Computed values

r²SCAN+rVV10 predicts that Sn substituting for As in LaAsO4 [I41/a] (1 in 4) has a net spin moment of the cell of 1 μB and a largest spin moment on one atom of 0.155 μB.

r2SCAN predicts that Ca substituting for Gd (Ca_Gd) in pyrochlore Gd2Ti2O7 (site fraction 1/8) has a net spin moment of the cell of 48 μB and a largest spin moment on one atom of 6.820 μB.

LDA gives S substituting for P (S_P) (site 2 of 5) in In6AlP5Sb2 [No. 160] (5% S substitution) (remark: doubtful) a net spin moment of the cell of 0.000 μB and a largest spin moment on one atom of 0.000 μB.

PBEsol predicts that P substituting for O (P_O) in AuOCl [No. 148] (site fraction 1/12) has a net spin moment of the cell of 1 μB and a largest spin moment on one atom of 0.235 μB.